Task: estimate the r2SCAN+rVV10 shifted to the HSE06 gap result for orthorhombic ZrZnBa2Te5 [Cmc21].
Answer: n_∞ 3.06, clamped-ion dielectric permittivity ε(∞) 9.36, refractive index n (λ = 589 nm) 4.01, double refraction at long wavelengths 0.285, birefringence at a wavelength of 589 nm 0.592 and direct-transition absorption onset at α = 1 × 10⁴ cm⁻¹ 0.96 eV

Task: estimate the r2SCAN+rVV10 shifted to the HSE06 gap result for C20H12F4N2 [P21/c].
Answer: n_∞ 1.95, clamped-ion dielectric permittivity ε(∞) 3.80, refractive index n (λ = 589 nm) 2.12, double refraction at long wavelengths 0.672, birefringence at a wavelength of 589 nm 0.943 and direct-transition absorption onset at α = 1 × 10⁴ cm⁻¹ 3.12 eV

Task: estimate the r2SCAN+U shifted to the HSE06 gap result for triclinic Ni3ZnB4O10 [P1].
Answer: n_∞ 1.78, clamped-ion dielectric permittivity ε(∞) 3.16, refractive index n (λ = 589 nm) 1.80, double refraction at long wavelengths 0.088, birefringence at a wavelength of 589 nm 0.094 and Abbe no. 53

Q: What does r2SCAN+rVV10 shifted to the HSE06 gap give for tetragonal AuAgCs2Cl6 [I4/mmm]?
A: The n_∞ is 2.74, the clamped-ion dielectric permittivity ε(∞) is 7.49, the double refraction at long wavelengths is 1.072, the birefringence at a wavelength of 589 nm is 0.709, the direct-transition absorption onset at α = 1 × 10⁴ cm⁻¹ is 1.13 eV and the calculated absorption onset energy minus bandgap is 0.10 eV.

Task: estimate the r2SCAN shifted to the HSE06 gap result for tetragonal PdZn2O4 [P4122].
Answer: n_∞ 2.47, clamped-ion dielectric permittivity ε(∞) 6.11, refractive index n (λ = 589 nm) 2.67, double refraction at long wavelengths 0.018, birefringence at a wavelength of 589 nm 0.039 and Abbe no. 8.7

Task: estimate the r2SCAN shifted to the HSE06 gap + SOC result for rhombohedral PbMg3C4O12 [R32].
Answer: n_∞ 1.75, clamped-ion dielectric permittivity ε(∞) 3.05, refractive index n (λ = 589 nm) 1.77, double refraction at long wavelengths 0.184, birefringence at a wavelength of 589 nm 0.195 and Abbe no. 43

Task: estimate the r2SCAN+rVV10 shifted to the HSE06 gap result for trigonal GeSb4Te6S [P-3m1].
Answer: n_∞ 5.97, clamped-ion dielectric permittivity ε(∞) 35.6, refractive index n (λ = 589 nm) 5.71, double refraction at long wavelengths 0.631, birefringence at a wavelength of 589 nm 1.760 and direct-transition absorption onset at α = 1 × 10⁴ cm⁻¹ 0.61 eV

Task: estimate the r2SCAN shifted to the HSE06 gap result for orthorhombic BeCdS2 [Pna21].
Answer: n_∞ 2.29, clamped-ion dielectric permittivity ε(∞) 5.24, refractive index n (λ = 589 nm) 2.38, double refraction at long wavelengths 0.049, birefringence at a wavelength of 589 nm 0.060 and Abbe no. 20

Task: estimate the r2SCAN+rVV10 shifted to the HSE06 gap result for rhombohedral indium(III) chloride (InCl3) [R-3].
Answer: n_∞ 1.83, clamped-ion dielectric permittivity ε(∞) 3.34, refractive index n (λ = 589 nm) 1.86, double refraction at long wavelengths 0.021, birefringence at a wavelength of 589 nm 0.023 and Abbe no. 35

Q: What does r2SCAN shifted to the HSE06 gap give for orthorhombic Hf2CuLaN4 [Cmcm]?
A: The n_∞ is 3.09, the clamped-ion dielectric permittivity ε(∞) is 9.55, the refractive index n (λ = 589 nm) is 3.22, the double refraction at long wavelengths is 0.134, the birefringence at a wavelength of 589 nm is 0.361 and the direct-transition absorption onset at α = 1 × 10⁴ cm⁻¹ is 1.11 eV.

Task: estimate the r2SCAN shifted to the HSE06 gap result for cubic IrKRb2H6 [Fm-3m].
Answer: n_∞ 1.80, clamped-ion dielectric permittivity ε(∞) 3.24, refractive index n (λ = 589 nm) 1.84, Abbe no. 30, direct-transition absorption onset at α = 1 × 10⁴ cm⁻¹ 5.41 eV and calculated absorption onset energy minus bandgap 1.03 eV

Q: What does r2SCAN shifted to the HSE06 gap give for monoclinic Ta2CaSr3O9 [P21/c]?
A: The n_∞ is 1.96, the clamped-ion dielectric permittivity ε(∞) is 3.84, the refractive index n (λ = 589 nm) is 2.00, the double refraction at long wavelengths is 0.022, the birefringence at a wavelength of 589 nm is 0.024 and the Abbe no. is 38.

Q: What does r2SCAN+rVV10 shifted to the HSE06 gap give for orthorhombic In2MgRbCl5 [Immm]?
A: The n_∞ is 1.89, the clamped-ion dielectric permittivity ε(∞) is 3.58, the refractive index n (λ = 589 nm) is 1.96, the double refraction at long wavelengths is 0.068, the birefringence at a wavelength of 589 nm is 0.076 and the Abbe no. is 19.

Task: estimate the r2SCAN shifted to the HSE06 gap result for rhombohedral LaScB2O6 [R-3].
Answer: n_∞ 1.80, clamped-ion dielectric permittivity ε(∞) 3.23, refractive index n (λ = 589 nm) 1.82, double refraction at long wavelengths 0.061, birefringence at a wavelength of 589 nm 0.063 and Abbe no. 53

Q: What does r2SCAN shifted to the HSE06 gap + SOC give for rhombohedral AcTlNa2Br6 [R3]?
A: The n_∞ is 1.83, the clamped-ion dielectric permittivity ε(∞) is 3.36, the refractive index n (λ = 589 nm) is 1.88, the double refraction at long wavelengths is 0.026, the birefringence at a wavelength of 589 nm is 0.029 and the Abbe no. is 24.

Task: estimate the r2SCAN shifted to the HSE06 gap + SOC result for trigonal InBiPbCl6 [P-31c].
Answer: n_∞ 2.11, clamped-ion dielectric permittivity ε(∞) 4.46, refractive index n (λ = 589 nm) 2.34, double refraction at long wavelengths 0.028, birefringence at a wavelength of 589 nm 0.033 and direct-transition absorption onset at α = 1 × 10⁴ cm⁻¹ 2.14 eV

Q: What does r2SCAN+rVV10 shifted to the HSE06 gap give for monoclinic C3H11AlOSi [C2/c]?
A: The n_∞ is 1.55, the clamped-ion dielectric permittivity ε(∞) is 2.40, the refractive index n (λ = 589 nm) is 1.57, the double refraction at long wavelengths is 0.021, the birefringence at a wavelength of 589 nm is 0.023 and the Abbe no. is 51.

Q: What does r2SCAN shifted to the HSE06 gap give for SrSeO4 [Cmcm]?
A: The n_∞ is 1.66, the clamped-ion dielectric permittivity ε(∞) is 2.77, the refractive index n (λ = 589 nm) is 1.68, the double refraction at long wavelengths is 0.047, the birefringence at a wavelength of 589 nm is 0.049 and the Abbe no. is 59.

Task: estimate the r2SCAN+rVV10 shifted to the HSE06 gap result for triclinic C18H18CuN8O16 [P-1].
Answer: n_∞ 1.85, clamped-ion dielectric permittivity ε(∞) 3.41, refractive index n (λ = 589 nm) 1.95, double refraction at long wavelengths 0.487, birefringence at a wavelength of 589 nm 0.614 and Abbe no. 9.4

Task: estimate the r2SCAN shifted to the HSE06 gap + SOC result for Na2BiSbS4 [P2/m].
Answer: n_∞ 3.06, clamped-ion dielectric permittivity ε(∞) 9.35, refractive index n (λ = 589 nm) 3.78, double refraction at long wavelengths 0.311, birefringence at a wavelength of 589 nm 0.818 and direct-transition absorption onset at α = 1 × 10⁴ cm⁻¹ 1.71 eV

Q: What does r2SCAN+rVV10 shifted to the HSE06 gap give for monoclinic PON3H6 [P21/c]?
A: The n_∞ is 1.59, the clamped-ion dielectric permittivity ε(∞) is 2.53, the refractive index n (λ = 589 nm) is 1.60, the double refraction at long wavelengths is 0.058, the birefringence at a wavelength of 589 nm is 0.060 and the Abbe no. is 69.

Task: estimate the r2SCAN+rVV10 shifted to the HSE06 gap result for orthorhombic CdTlBr3 [Pnma].
Answer: n_∞ 2.15, clamped-ion dielectric permittivity ε(∞) 4.62, refractive index n (λ = 589 nm) 2.23, double refraction at long wavelengths 0.008, birefringence at a wavelength of 589 nm 0.008 and Abbe no. 19

Q: What does r2SCAN shifted to the HSE06 gap give for monoclinic InY2Rb3O6 [C2/m]?
A: The n_∞ is 1.85, the clamped-ion dielectric permittivity ε(∞) is 3.44, the refractive index n (λ = 589 nm) is 1.89, the double refraction at long wavelengths is 0.065, the birefringence at a wavelength of 589 nm is 0.072 and the Abbe no. is 36.

Q: What does r2SCAN shifted to the HSE06 gap give for Ba3ZrTi2O9 [P-3m1]?
A: The n_∞ is 2.20, the clamped-ion dielectric permittivity ε(∞) is 4.85, the refractive index n (λ = 589 nm) is 2.28, the double refraction at long wavelengths is 0.000, the birefringence at a wavelength of 589 nm is 0.001 and the Abbe no. is 21.

Task: estimate the r2SCAN shifted to the HSE06 gap result for trigonal Cu2YGdO4 [P-3m1].
Answer: n_∞ 2.08, clamped-ion dielectric permittivity ε(∞) 4.31, refractive index n (λ = 589 nm) 2.16, double refraction at long wavelengths 0.137, birefringence at a wavelength of 589 nm 0.177 and Abbe no. 16

Task: estimate the r2SCAN+U+rVV10 shifted to the HSE06 gap result for Tl2MnPdBr6 [C2/m].
Answer: n_∞ 2.39, clamped-ion dielectric permittivity ε(∞) 5.70, refractive index n (λ = 589 nm) 2.71, double refraction at long wavelengths 0.352, birefringence at a wavelength of 589 nm 0.650 and direct-transition absorption onset at α = 1 × 10⁴ cm⁻¹ 1.97 eV

Q: What does r2SCAN+rVV10 shifted to the HSE06 gap give for triclinic C6H10NO5P [P-1]?
A: The n_∞ is 1.67, the clamped-ion dielectric permittivity ε(∞) is 2.78, the refractive index n (λ = 589 nm) is 1.69, the double refraction at long wavelengths is 0.258, the birefringence at a wavelength of 589 nm is 0.284 and the Abbe no. is 35.

Q: What does r2SCAN+rVV10 shifted to the HSE06 gap give for Y2O2IBr [P4mm]?
A: The n_∞ is 2.06, the clamped-ion dielectric permittivity ε(∞) is 4.25, the refractive index n (λ = 589 nm) is 2.11, the double refraction at long wavelengths is 0.107, the birefringence at a wavelength of 589 nm is 0.118 and the Abbe no. is 30.

Q: What does r2SCAN+rVV10 shifted to the HSE06 gap give for Cs4K3LiBr8 [R-3m]?
A: The n_∞ is 1.65, the clamped-ion dielectric permittivity ε(∞) is 2.71, the refractive index n (λ = 589 nm) is 1.67, the double refraction at long wavelengths is 0.008, the birefringence at a wavelength of 589 nm is 0.009 and the Abbe no. is 37.

Q: What does r2SCAN shifted to the HSE06 gap give for monoclinic silver antimony selenide (AgSbSe2) [C2/c]?
A: The n_∞ is 4.46, the clamped-ion dielectric permittivity ε(∞) is 19.9, the refractive index n (λ = 589 nm) is 4.93, the double refraction at long wavelengths is 0.991, the birefringence at a wavelength of 589 nm is 2.331 and the direct-transition absorption onset at α = 1 × 10⁴ cm⁻¹ is 0.51 eV.

Task: estimate the r2SCAN+rVV10 shifted to the HSE06 gap result for BiAuS2 [P1].
Answer: n_∞ 3.28, clamped-ion dielectric permittivity ε(∞) 10.8, refractive index n (λ = 589 nm) 4.06, double refraction at long wavelengths 0.102, birefringence at a wavelength of 589 nm 0.200 and direct-transition absorption onset at α = 1 × 10⁴ cm⁻¹ 1.48 eV

Task: estimate the r2SCAN+rVV10 shifted to the HSE06 gap result for KMnVTe3 [P21/m].
Answer: n_∞ 3.28, clamped-ion dielectric permittivity ε(∞) 10.8, refractive index n (λ = 589 nm) 2.99, double refraction at long wavelengths 0.928, birefringence at a wavelength of 589 nm 0.308 and direct-transition absorption onset at α = 1 × 10⁴ cm⁻¹ 0.57 eV